| formula | case | theory | remark | Fermi-referenced Mo 3d5/2 XPS binding energy calibrated to a single measured peak [eV] | E_B(Mo 3d5/2) − E_B(substrate Mo 3d5/2) [eV] |
|---|---|---|---|---|---|
| bare Mo(110) slab | surface Mo atom (bonded to 10 Mo, and to C and O of the adsorbate; level with the adsorbate-free surface's top heavy atom; one of 2 alike) beside intact adsorbed CoCp(CO)2, adsorbed at an areal density of 0.89/nm² | RPBE ΔSCF on r2SCAN+rVV10 geometries | its lab check passed, but had no case like this | 227.90 | 0.01 |